First-principles data

compound  case  method  remark  result
fcc Rh(111) with one surface Rh vacancy per cell  100 Å² surface cell  r2SCAN + Boltzmann transport  this method missed its lab check  diffuseness 1 - p of electron scattering (share of drift momentum lost, 0 if specular) 0.792; added resistivity times thickness per surface of a thick film 4.11 μΩ cm nm; diffuse-scattering cross-section per defect 15.8 Å²; rise in resistivity times thickness over the clean surface's, scaled to one defect per nm² 0.82 μΩ cm nm
fcc Al(111) surface with one S adatom per surface cell  111 Å² surface cell  PBEsol + Boltzmann transport  the same calculation in r2SCAN missed its lab check  diffuseness 1 - p of electron scattering (share of drift momentum lost, 0 if specular) 0.615; added resistivity times thickness per surface of a thick film 5.49 μΩ cm nm; diffuse-scattering cross-section per defect 13.9 Å²; rise in resistivity times thickness over the clean surface's, scaled to one defect per nm² 1.24 μΩ cm nm
pristine Al-terminated (111) surface of CsCl-type NiAl  128 Å² surface cell  r2SCAN + Boltzmann transport  this method missed its lab check on pure metals  diffuseness 1 - p of electron scattering (share of drift momentum lost, 0 if specular) 0.775; added resistivity times thickness per surface of a thick film 12.23 μΩ cm nm; diffuseness 1 - p of electron scattering (share of drift momentum lost, 0 if specular) (before relaxation) 0.777; added resistivity times thickness per surface of a thick film (if it were fully diffuse) 15.79 μΩ cm nm
hcp Ru(11-20) roughened by a compact island of about half a monolayer of its own atoms  80 Å² surface cell  r2SCAN + Boltzmann transport  this method missed its lab check  diffuseness 1 - p of electron scattering (share of drift momentum lost, 0 if specular) 0.765; added resistivity times thickness per surface of a thick film (averaged over current directions) 5.89 μΩ cm nm; added resistivity times thickness per surface of a thick film (current along [0001]) 3.46 μΩ cm nm; added resistivity times thickness per surface of a thick film (current along [1-100]) 8.33 μΩ cm nm
Al-terminated θ-CuAl2(001) with a flat, clean surface  primitive surface cell  LAK + Boltzmann transport  the same calculation in r2SCAN missed its lab check on pure metals  diffuseness 1 - p of electron scattering (share of drift momentum lost, 0 if specular) 0.179; added resistivity times thickness per surface of a thick film 3.63 μΩ cm nm; diffuseness 1 - p of electron scattering (share of drift momentum lost, 0 if specular) (before relaxation) 0.180; added resistivity times thickness per surface of a thick film (if it were fully diffuse) 20.23 μΩ cm nm
CsCl-type RuAl(110) with one F adatom per surface cell  101 Å² surface cell  LAK + Boltzmann transport  the same calculation in r2SCAN missed its lab check on pure metals  diffuseness 1 - p of electron scattering (share of drift momentum lost, 0 if specular) 0.559; added resistivity times thickness per surface of a thick film (averaged over current directions) 6.12 μΩ cm nm; added resistivity times thickness per surface of a thick film (current along [001]) 2.07 μΩ cm nm; added resistivity times thickness per surface of a thick film (current along [1-10]) 10.18 μΩ cm nm; diffuse-scattering cross-section per defect 15.2 Å²; rise in resistivity times thickness over the clean surface's, scaled to one defect per nm² 1.66 μΩ cm nm
fcc Ir(111) roughened by 0.5 monolayer of its own atoms on random lattice sites  mean of 2 samples, 102 Å² surface cell  r2SCAN + Boltzmann transport  this method missed its lab check  diffuseness 1 - p of electron scattering (share of drift momentum lost, 0 if specular) 0.857; added resistivity times thickness per surface of a thick film 5.02 μΩ cm nm
bare CsCl-type IrAl(110) with an atomically flat surface  primitive surface cell  PBEsol + spin-orbit coupling + Boltzmann transport  the same calculation in r2SCAN missed its lab check on pure metals  diffuseness 1 - p of electron scattering (share of drift momentum lost, 0 if specular) 0.193; added resistivity times thickness per surface of a thick film (averaged over current directions) 8.38 μΩ cm nm; added resistivity times thickness per surface of a thick film (current along [001]) 1.27 μΩ cm nm; added resistivity times thickness per surface of a thick film (current along [1-10]) 15.77 μΩ cm nm; diffuseness 1 - p of electron scattering (share of drift momentum lost, 0 if specular) (before relaxation) 0.207; added resistivity times thickness per surface of a thick film (if it were fully diffuse) 43.39 μΩ cm nm
I4/mmm Pt2Si(112) with one adsorbed H atom per cell  137 Å² surface cell  PBEsol + Boltzmann transport  the same calculation in r2SCAN missed its lab check on pure metals  diffuseness 1 - p of electron scattering (share of drift momentum lost, 0 if specular) 0.832; added resistivity times thickness per surface of a thick film (averaged over current directions) 25.13 μΩ cm nm; added resistivity times thickness per surface of a thick film (current along [11-1]) 21.24 μΩ cm nm; added resistivity times thickness per surface of a thick film (current along [1-10]) 28.99 μΩ cm nm; diffuse-scattering cross-section per defect 7.2 Å²; rise in resistivity times thickness over the clean surface's, scaled to one defect per nm² 2.16 μΩ cm nm
Os2Al3-type Ru2Al3(110) with one C adatom per surface cell  155 Å² surface cell  r2SCAN + Boltzmann transport  this method missed its lab check on pure metals  diffuseness 1 - p of electron scattering (share of drift momentum lost, 0 if specular) 0.485; added resistivity times thickness per surface of a thick film (averaged over current directions) 24.70 μΩ cm nm; added resistivity times thickness per surface of a thick film (current along [1-10]) 18.86 μΩ cm nm; added resistivity times thickness per surface of a thick film (current along [001]) 30.51 μΩ cm nm; diffuse-scattering cross-section per defect 10.3 Å²; rise in resistivity times thickness over the clean surface's, scaled to one defect per nm² 5.24 μΩ cm nm
L12 Al3Lu(111) under a thin melt-quenched Al2O3 layer  layer of 50 atoms per nm², mean of 2 samples, 120 Å² surface cell  LAK + Boltzmann transport  the same calculation in r2SCAN missed its lab check on pure metals; a learned potential made the layer  diffuseness 1 - p of electron scattering (share of drift momentum lost, 0 if specular) 0.883; added resistivity times thickness per surface of a thick film 19.51 μΩ cm nm
Pnma Rh2Si(010) with one adsorbed O atom per cell  80 Å² surface cell  r2SCAN + Boltzmann transport  this method missed its lab check on pure metals; a wider cell would probably scatter more  diffuseness 1 - p of electron scattering (share of drift momentum lost, 0 if specular) 0.677; added resistivity times thickness per surface of a thick film (averaged over current directions) 15.92 μΩ cm nm; added resistivity times thickness per surface of a thick film (current along [100]) 21.64 μΩ cm nm; added resistivity times thickness per surface of a thick film (current along [001]) 10.19 μΩ cm nm; diffuse-scattering cross-section per defect 18.9 Å²; rise in resistivity times thickness over the clean surface's, scaled to one defect per nm² 4.45 μΩ cm nm